Computed values

* monoclinic Al8Au3Y3 [C2/m, No. 12]: r²SCAN (remark: metallic, and in good metals electrons carry most of the heat) B/G ratio 2.01, P-wave velocity V_P 4.95 km/s, shear sound velocity 2.71 km/s, Debye velocity 3.02 km/s, characteristic Debye temperature Θ 337 K, κ_L,min 0.81 W/mK
* monoclinic Pd2BiF8 [C2/m, No. 12]: r²SCAN+rVV10 (remark: metallic, and in good metals electrons carry most of the heat) B/G ratio 2.94, P-wave velocity V_P 3.40 km/s, shear sound velocity 1.65 km/s, Debye velocity 1.85 km/s, characteristic Debye temperature Θ 226 K, κ_L,min 0.63 W/mK
* tetragonal AgPt4Pd [P4/mmm, No. 123]: r²SCAN (remark: metallic, and in good metals electrons carry most of the heat) B/G ratio 3.82, P-wave velocity V_P 4.04 km/s, shear sound velocity 1.78 km/s, Debye velocity 2.01 km/s, characteristic Debye temperature Θ 240 K, κ_L,min 0.68 W/mK
* tetragonal GaZn2Rh4V [P4/mmm, No. 123]: r²SCAN (remark: metallic, and in good metals electrons carry most of the heat) B/G ratio 2.67, P-wave velocity V_P 5.65 km/s, shear sound velocity 2.82 km/s, Debye velocity 3.17 km/s, characteristic Debye temperature Θ 398 K, κ_L,min 1.1 W/mK